r2SCAN+rVV10 gives tetragonal lutetium oxide bromide (P4/nmm) a magnetic moment of 0.0 μ_B/atom.
r2SCAN+rVV10 gives K2NbO3F (I4mm) a magnetic moment of 0.0 μ_B/atom.
DFT-PBE gives orthorhombic beryllium difluoride (Imm2) a magnetic moment of 0.0 μ_B/atom.
DFT-r2SCAN gives tetragonal MnNiO₆Sb (P4₂nm) a magnetic moment of 0.4 μ_B/atom.
DFT-PBE predicts that RbAuF4 (I4/mcm) has a magnetic moment of 0.0 μ_B/atom.
DFT-r2SCAN gives orthorhombic Au₃H₄P₃ (I2₁2₁2₁) a magnetic moment of 0.0 μ_B/atom.
r2SCAN+U gives Ni2F5 (P-1) a magnetic moment of 0.1 μ_B/atom.
r2SCAN+rVV10 predicts that hexagonal In₇NbS₂ (P6̄m2) has a magnetic moment of 0.0 μ_B/atom.
DFT-r2SCAN gives tetragonal BaCs₂O₇Ta₂ (I4/mmm) a magnetic moment of 0.0 μ_B/atom.
DFT-PBE gives In2ZrF6 (P42/m) a magnetic moment of 0.0 μ_B/atom.
r2SCAN+rVV10 predicts that orthorhombic manganese disulphide (Pnnm) has a magnetic moment of 0.0 μ_B/atom.
DFT-r2SCAN gives MgNiIn2 (Cmcm) a magnetic moment of 0.0 μ_B/atom.
r2SCAN+U predicts that monoclinic Cr₃Li₄O₈ (C2) has a magnetic moment of 0.4 μ_B/atom.
DFT-PBE gives AlSbI6 (P-1) a magnetic moment of 0.0 μ_B/atom.
DFT-HSE06 gives NiMnTeO6 (P42nm) a magnetic moment of 0.6 μ_B/atom.
r2SCAN+rVV10 predicts that orthorhombic ruthenium diboride (Pnma) has a magnetic moment of 0.0 μ_B/atom.
r2SCAN+rVV10 gives rhombohedral KP₃Zn₄ (R3̄m) a magnetic moment of 0.0 μ_B/atom.
DFT-r2SCAN gives hexagonal BeCZr (P6₃/mmc) a magnetic moment of 0.0 μ_B/atom.
DFT-r2SCAN predicts that monoclinic K₃O₃Tl (P2₁/c) has a magnetic moment of 0.0 μ_B/atom.
r2SCAN+rVV10 predicts that tetragonal As₄Fe₂MoNa₄ (P4̄2m) has a magnetic moment of 0.0 μ_B/atom.
DFT-PBE gives tetragonal F₆Na₂NiPd (I4/m) a magnetic moment of 0.0 μ_B/atom.
DFT-PBE gives La2Pt2Sn (P4/mbm) a magnetic moment of 0.0 μ_B/atom.
DFT-PBEsol predicts that triclinic Mg₃Rh (P1̄) has a magnetic moment of 0.0 μ_B/atom.
DFT-PBE gives rhombohedral B₂BaHfO₆ (R3̄c) a magnetic moment of 0.0 μ_B/atom.
DFT-r2SCAN predicts that PtCuAl (P-3m1) has a magnetic moment of 0.0 μ_B/atom.
PBE0 gives MgHfO3 (R3c) a magnetic moment of 0.0 μ_B/atom.
DFT-PBE gives rhombohedral F₆GaTl₃ (R3̄) a magnetic moment of 0.0 μ_B/atom.
DFT-PBE predicts that tetragonal Ag₂Cs₂HfTe₄ (P4₂/mcm) has a magnetic moment of 0.0 μ_B/atom.
r2SCAN+rVV10 gives tetragonal AtHg (I4/mmm) a magnetic moment of 0.0 μ_B/atom.
r2SCAN+rVV10 predicts that monoclinic BCu₂I₅ (C2) has a magnetic moment of 0.0 μ_B/atom.
r2SCAN+rVV10 predicts that orthorhombic AsBrZr (Pmmn) has a magnetic moment of 0.0 μ_B/atom.
DFT-r2SCAN predicts that monoclinic CaCu (P2₁/m) has a magnetic moment of 0.0 μ_B/atom.